ordered Ta$_{0.75}$Nb$_{0.25}$N (space group #187) by DFT-r2SCAN → magnetic moment 0.00 μ_B/atom
uranium(V,VI) oxide (space group #189) by DFT-r2SCAN → magnetic moment 0.00 μ_B/atom
CaPb$_{2}$BiAuS$_{5}$ (space group #8) by rev-vdW-DF2 → magnetic moment 0.00 μ_B/atom
BaCu3Au2 (space group P6/mmm) by DFT-r2SCAN → magnetic moment 0.00 μ_B/atom
La$_{3}$Ti$_{2}$Ge$_{2}$Si$_{2}$N$_{11}$ (space group #106) by DFT-r2SCAN → magnetic moment 0.00 μ_B/atom
Ti$_{2}$TaMoC$_{4}$ (space group #10) by DFT-PBEsol → magnetic moment 0.00 μ_B/atom
CaNd5P2S4 (space group C2/m) by DFT-r2SCAN (remark: 4f moments left out) → magnetic moment 0.00 μ_B/atom
Ga(SeO$_{4}$)F (space group #62) by DFT-HSE06 → magnetic moment 0.00 μ_B/atom
Nb$_{5}$C$_{4}$O (space group #166) by DFT-r2SCAN → magnetic moment 0.00 μ_B/atom
Pt$_{2}$Al$_{3}$O$_{6}$H (space group #164) by r2SCAN+D4 → magnetic moment 0.00 μ_B/atom
ZnAl$_{2}$GeSb$_{4}$ (space group #121) by HSE06+D3 → magnetic moment 0.00 μ_B/atom
ZnAl2GeN4 (space group I-4) by DFT-r2SCAN → magnetic moment 0.00 μ_B/atom